Compound & Symmetry & System & Functional & Remark & Result \\
\hline
vacuum-separated HfO$_2$ ($\bar{1}$11) slab containing 5 cation layers and constructed from the monoclinic structure (space group P21/c) & - & peroxide-type oxygen adsorption on both sides, 1 O per side per 44 Å² cell & r2SCAN+rVV10 & not checked against measurements & E$_{surf}$ (mean of both faces, relative to the crystal and free O2 at 0 K) 1.57 J m⁻²; energy with respect to the bulk monoclinic (P21/c) phase and isolated O$_2$ at 0 K 426.8 meV per cation; energy change on O$_2$ uptake by the bare film to form peroxide, per oxygen atom added (negative if favored) 0.176 eV; absolute vacuum-level difference between the two surfaces 0.00 eV; ionisation potential shift relative to the clean slab (measured from the bulk valence band maximum, averaged over the two faces) 0.19 eV \\
freestanding (100)-oriented tetragonal ZrO$_2$ (P42/nmc) thin film with a thickness of 5 cation layers & - & hkl relative to a 3.6 Å × 3.6 Å × 5.2 Å cell, unpassivated & r2SCAN on r2SCAN+rVV10 geometries & not checked against measurements & E$_{surf}$ (mean of both faces) 1.62 J m⁻²; energy difference E − E$_m$ (m: bulk monoclinic P21/c phase) 835.7 meV per cation; ΔE$_{bulk}$ of the parent phase relative to the m-phase (P21/c) 79.8 meV per cation; absolute vacuum-level difference between the two surfaces 0.00 eV \\
unsupported 8-cation-layer Hf$_{0.5}$Zr$_{0.5}$O$_2$ (201) slab cleaved from the antipolar Pbca phase & - & indices based on a 10.0 × 5.2 × 5.1 Å unit cell, layered Hf/Zr ordering, bare surfaces & r2SCAN on r2SCAN+rVV10 geometries & not checked against measurements & E$_{surf}$ (mean of both faces) 1.63 J m⁻²; energy difference E − E$_m$ (m: bulk monoclinic P21/c phase) 515.8 meV per cation; ΔE$_{bulk}$ of the parent phase relative to the m-phase (P21/c) 40.9 meV per cation; absolute vacuum-level difference between the two surfaces 0.01 eV \\
Al$_3$Ti(211) surface & I4/mmm & outer planes as cut: Al/Ti/Al/Al at depths of 0.0/0.4/0.8/1.3 Å, axes: 3.8 × 3.8 × 8.6 Å & RPBE//rev-vdW-DF2 & not checked against measurements & E$_{surf}$ (at mid-range chemical potentials) 1.76 J m⁻² \\